Simulation summary

We ran r2SCAN+D4 on SSi (Cmc21, No. 36) and found that its V/N is 22.3 Å3/atom.

We ran r2SCAN meta-GGA on Ca4NdO5 (C2/m) and found that its V/N is 14.2 Å3/atom.

When lutetium cobalt silicide (LuCo2Si2) (I4/mmm, No. 139) is calculated with r2SCAN meta-GGA, the V/N is 13.9 Å3/atom.

We ran GGA-PBEsol on Sb2Sn7Te2 (R-3m, No. 166) and found that its V/N is 29.2 Å3/atom.

We ran r2SCAN meta-GGA on SrNiH3 (Cmcm) and found that its V/N is 11.7 Å3/atom.

When MnNiAl4 intermetallic (I41/amd, No. 141) is calculated with r2SCAN meta-GGA, the V/N is 13.1 Å3/atom.

We ran r2SCAN+U on strontium copper oxide (SrCu2O4) (Fmmm, No. 69) and found that its V/N is 13.9 Å3/atom.

We ran HSE06 hybrid DFT on indium sulfide (InS9) (P-3, No. 147) and found that its V/N is 30.2 Å3/atom.

When iron iridium oxide (FeIrO2) (R-3m, No. 166) is calculated with r2SCAN+U, the V/N is 11.1 Å3/atom.

We ran r2SCAN+rVV10 on C2Si (Pbam, No. 55) and found that its V/N is 9.7 Å3/atom.

We ran r2SCAN+rVV10 on yttrium bismuth telluride (YBiTe) (P4/nmm, No. 129) and found that its V/N is 29.6 Å3/atom.

When Mo10PbRe2S12Se4Th (P-1, No. 2) is calculated with r2SCAN meta-GGA, the V/N is 19.2 Å3/atom.

We ran r2SCAN meta-GGA on Sm3Os intermetallic (Pnma, No. 62) and found that its V/N is 28.3 Å3/atom.

When TiV2O6 (P42/m) is calculated with r2SCAN+U, the V/N is 10.1 Å3/atom.

We ran GGA-PBEsol on FO4Tm3 (R-3m, No. 166) and found that its V/N is 12.4 Å3/atom.

We ran GGA-PBEsol on Mg3Ir4Al intermetallic (Im-3m, No. 229) and found that its V/N is 14.2 Å3/atom.

When K3O9S3Sb7 (P63, No. 173) is calculated with r2SCAN meta-GGA, the V/N is 23.2 Å3/atom.

We ran r2SCAN meta-GGA on ordered Na1.5Li0.5Mg2AlP3O12 (C2, No. 5) and found that its V/N is 9.8 Å3/atom.

When bismuth tantalum oxide (Bi4Ta2O11) (P-1, No. 2) is calculated with HSE06 hybrid DFT, the V/N is 14.7 Å3/atom.

When Hf4Ir4Pt3Sb7Sc3 (R3m, No. 160) is calculated with r2SCAN meta-GGA, the V/N is 21.0 Å3/atom.

We ran r2SCAN meta-GGA on ordered Ge0.125Si0.875C (Pmm2, No. 25) and found that its V/N is 10.5 Å3/atom.

We ran r2SCAN+D4 on PtAuTe4 (P-3m1) and found that its V/N is 25.4 Å3/atom.

We ran r2SCAN+rVV10 on RuIn2 intermetallic (Fddd, No. 70) and found that its V/N is 18.1 Å3/atom.

When AsBa2KO12Rb2W2 (P-1, No. 2) is calculated with r2SCAN meta-GGA, the V/N is 20.7 Å3/atom.